Computed values

- Sr2BiH2 in I4/mmm: HSE06 hybrid DFT mean density of states in a window of roughly ±0.2 eV centred on E<sub>F</sub> 0.132 states/eV per atom, C<sub>11</sub> 39.59 GPa, C<sub>12</sub> 46.38 GPa, C<sub>13</sub> 21.05 GPa, C<sub>33</sub> 62.00 GPa, C<sub>44</sub> 25.70 GPa
- SrHg<sub>3</sub>Ga in I4mm: DFT-LDA mean density of states in a window of roughly ±0.2 eV centred on E<sub>F</sub> 0.438 states/eV per atom